First-principles data

r2SCAN run on W4ZrY7N16(010) (P-1) (remark: may be polar) finished: surface energy = 1.30 J/m2
r2SCAN, with independent particles run on Mn3W2Si (P63/mmc) finished: film's extinction coefficient k at 193 nm = 2.41, film's refractive index n at 193 nm = 1.51, thickness for an optical density of 3 at 193 nm = 45 nm
r2SCAN+rVV10 run on Cu3CsSe3 (P63/mcm) finished: energy of formation = -0.32 eV/atom
an optimally tuned hybrid (PBE-based) run on monoclinic ZrO2 finished: tuned share of exact exchange at short range = 24.4 %, spread of the Wannier function that it's tuned on = 1.11 Å²